First-principles data

- 2H-LiS2Ta: r2SCAN distance to the next valence band 0.72 eV
- CaYAgTe3 in C2/m: r2SCAN+rVV10 distance to the next valence band 0.21 eV
- Ba3Br2S4 in C2/c, monoclinic: r2SCAN+rVV10 distance to the next valence band 0.08 eV
- F9HgK3Zn2 in P-3m1, trigonal: r2SCAN distance to the next valence band 0.00 eV
- Na3Mg2TaO6 in C2/m: r2SCAN distance to the next valence band 0.00 eV
- stannite-type CuGaSe4Zn2: r2SCAN distance to the next valence band 0.00 eV
- BaSiSe3 in P21/c: r2SCAN+rVV10 distance to the next valence band 0.11 eV
- B2 potassium fluoride: r2SCAN distance to the next valence band 0.00 eV
- Cs2HfS6Sc2 in C2/m, monoclinic: r2SCAN+rVV10 distance to the next valence band 0.00 eV
- C13H14N4O3S in P-1, triclinic: r2SCAN+rVV10 distance to the next valence band 0.00 eV
- Ge2KSe4 in Cm, monoclinic: r2SCAN+rVV10 distance to the next valence band 0.13 eV
- AgCl6Li2Na3 in C2/m, monoclinic: r2SCAN distance to the next valence band 0.02 eV